{"formula": "LiC", "sg": "Immm", "case": "-0.8% biaxial strain in the (001) plane", "xc": "DFT-PBEsol", "maximum distance from C to its first-shell neighbors [angstrom]": 1.258, "perpendicular strain ε_⊥ along the (001) normal [%]": 0.286}